Simulation summary

## tetragonal Al3BN2P2 [P-4m2, tetragonal]
WC results
theoretical direct gap Eg,dir: 0.423 eV

## rhombohedral ScAgSSe [R3m, rhombohedral]
r2SCAN results
average volume per atom: 22.4 Å³/atom

## tetragonal Mg6PtAg [I4/mmm, tetragonal]
PBEsol results
average volume per atom: 19.1 Å³/atom

## trigonal Sc2InAlN4 [P3m1, trigonal]
WC results
formation energy: -1.42 eV atom⁻¹